compound, symmetry, method, result
orthorhombic V2Co3Ni3, "Pmmm, #47", r²SCAN, ε2 at 3 eV excluding the intraband (Drude) term 24; ε2 at 5 eV excluding the intraband (Drude) term 6.3
Sc6Ga2C, Fm-3m, r²SCAN, ε2 at 0.5 eV excluding the intraband (Drude) term 51; ε2 at 0.75 eV excluding the intraband (Drude) term 28; ε2 at 1 eV excluding the intraband (Drude) term 12; ε2 at 1.25 eV excluding the intraband (Drude) term 19; ε2 at 1.5 eV excluding the intraband (Drude) term 23; ε2 at 2 eV excluding the intraband (Drude) term 18